Calculated properties

Within r²SCAN, tetragonal FH₅SnTl₂ (I4mm, no. 107) is found to have a threshold energy for strong absorption (10 per micrometer) of 3.415 eV, a reflectance R at λ = 589 nm of 17.70 %, an index of refraction n for 589 nm light of 2.453, an extinction coefficient k at 589 nm of 0.010, an index of refraction n for 193 nm light of 1.833 and an extinction coefficient k at 193 nm of 1.865.
A nanosheet of AmIO was studied in WC, where its maximum atom-resolved spin moment equals 5.695 μB.
tetragonal B₄CrMnNb₄ (P4/m, no. 83) was studied in rev-vdW-DF2, where its volume equals 11.3 A^3/atom.
Within LDA, monoclinic C₁₈H₈N₄Te₂ (C2/m, no. 12) is found to have a DOS within ~0.4 eV of E_F of 0.168 states/eV per atom.
Within rev-vdW-DF2, tetragonal AgO₄Re (I4₁cd, no. 110) is found to have a hole effective mass m_h* harmonically averaged over directions of 4.697 m_e.
rhombohedral Cr₂Hf₂N₅V (R3m, no. 160) was studied in SevenNet-l3i5 (machine-learned potential), where its wavenumber of the lowest-lying optical phonon at the Brillouin zone centre (negative if imaginary) equals 53.49 1/cm.
Within r²SCAN, trigonal Ag₂CuSc₃ (P-3m1, no. 164) is found to have a c33 of 153.3 GPa, a c44 of 31.73 GPa, a ν_H of 0.331, a polycrystalline P-wave velocity of 4.762 km/s, an aggregate shear-wave velocity V_S of 2.392 km/s and a Debye characteristic temperature from elastic data of 299.4 K.
orthorhombic HfO₅Y₂ (Cmcm, no. 63) (biaxially strained by +2.4% in the (001) plane, cell otherwise fixed) was studied in PET-OMat-S (machine-learned potential), where its strain energy E_s equals 18.37 meV atom⁻¹ and its ⟨σ_∥⟩ (tension positive) equals 7.363 GPa.
rhombohedral NaNdO₂ (R-3m, no. 166) was studied in PBEsol, where its volume equals 14.7 A^3/atom.
Within HSE06, tetragonal Cd₄S₂SeTe (P-4m2, no. 115) is found to have an electron effective mass m* of 0.13 m_e.
Within TASK, rhombohedral Ca₃N₃Si (R-3, no. 148) is found to have a hole effective mass m_h* harmonically averaged over directions of 1.115 m_e.
Cu6AlSn (P-6m2) was studied in PBEsol, where its wavenumber of the lowest-lying optical phonon at the Brillouin zone centre (negative if imaginary) equals 100.1 1/cm.
Within PET-OMat-S (machine-learned potential), hexagonal Ga₂La (P6/mmm, no. 191) (-1% [1-100] uniaxial strain) is found to have a strain energy E_s of 0.864 meV atom⁻¹ and a uniaxial normal stress (compression negative) of -1.144 GPa.
hexagonal As₂CoMo (P6₃/mmc, no. 194) was studied in PBEsol (remark: without LO-TO splitting), where its maximum zone-center phonon frequency (no LO-TO splitting) equals 283 1/cm.
Within PBEsol+DMFT, MnFeGe (Pmmn) (at 6 GPa) is found to have a maximum PM-phase persistent d-shell moment of 2.819 μB and a largest instantaneous d-shell magnetic moment of 3.153 μB.
Within HSE06, monoclinic Br₄I₂K₂Ti (C2/m, no. 12) (pressure: 3 GPa) is found to have a volume of 30.2 A^3/atom.
Within MEAM (force field), tetragonal Fe₃MnNi₁₂ (P4/mmm, no. 123) (+1% [110] uniaxial strain) is found to have a volume of 11.3 A^3/atom.
cubic Ir₇Sn (Fm-3m, no. 225) was studied in PET-OMAD-S (machine-learned potential), where its bulk modulus equals 296 GPa.
Within r²SCAN, rhombohedral Cr₂N₅TiZr₂ (R3m, no. 160) is found to have a formation energy of -1.46 eV per atom.
trigonal Al₃As₂Ga₃Sb₄ (P3m1, no. 156) (-2.4% (10-10) biaxial strain) was studied in PET-OMat-S+D3(BJ) (machine-learned potential), where its strain energy E_s equals 11.11 meV atom⁻¹ and its ⟨σ_∥⟩ (tension positive) equals -2.778 GPa.
Within PBEsol, tetragonal CrPt₁₂Zn₃ (P4/mmm, no. 123) (-1.5% (001) biaxial strain) is found to have a total magnetic moment per atom of 0.12 Bohr magnetons per atom.
InAs7O12 (P1) was studied in rev-vdW-DF2 (remark: doubtful), where its hole effective mass m_h* harmonically averaged over directions equals 2.813 m_e.
Sn3Sb2Se6 (P-31m) was studied in PBEsol, where its formation energy equals -0.29 eV per atom.
Within rev-vdW-DF2, rhombohedral Co₇Pt₂Y₃ (R-3m, no. 166) is found to have a total magnetic moment per atom of 0.65 Bohr magnetons per atom.